DFT results

C<sub>2</sub>GaNb<sub>4</sub> (space group #166)
functional: DFT-r2SCAN
volume: 14.4 Å³/atom